With r2SCAN+U+rVV10, we obtain for TiCO3 (Cmmm) a volume of 11.1 Å³ per atom. Calculations on FeScO<sub>3</sub> (iron scandium oxide) (#185) with r2SCAN+U yield a volume of 11.1 Å³ per atom.